First-principles data

Calculations on crystalline Hf3Mo on amorphous Al2O3 with 7 O/nm² between them with r2SCAN meta-GGA (remark: a learned potential made the glass; this method failed its lab check) yield an effective work function of 3.713 eV.
With r2SCAN meta-GGA, we obtain for the a-Al2O3/crystalline HfWN2 interface, with 2 O/nm² at the interface (remark: a learned potential made the glass; this method failed its lab check) an effective work function of 4.173 eV.
Calculations on the a-ZrO2/largely disordered PbRu interface, with 2 O/nm² at the interface with r2SCAN meta-GGA (remark: a learned potential made the glass; this method failed its lab check) yield an effective work function of 4.570 eV.
Calculations on crystalline Ru3Zr on amorphous ZrO2 with r2SCAN meta-GGA (remark: a learned potential made the glass; this method failed its lab check) yield an effective work function of 4.107 eV.
With r2SCAN meta-GGA, we obtain for W3Ni on amorphous HfO2 (remark: a learned potential made the glass; this method failed a lab check: effective work function on HfO₂) an effective work function of 3.965 eV.
Calculations on the a-ZrO2/largely disordered Zr3Pb interface, with 4.5 O/nm² at the interface with r2SCAN meta-GGA (remark: a learned potential made the glass; this method failed its lab check) yield an effective work function of 3.491 eV.
With r2SCAN meta-GGA, we obtain for largely disordered Zn3Al on amorphous HfO2 with 4.5 O/nm² between them (remark: a learned potential made the glass; this method failed its lab check) an effective work function of 4.056 eV.
Calculations on the a-ZrO2/crystalline Mo3Ni interface with r2SCAN meta-GGA (remark: a learned potential made the glass; this method failed its lab check) yield an effective work function of 4.127 eV.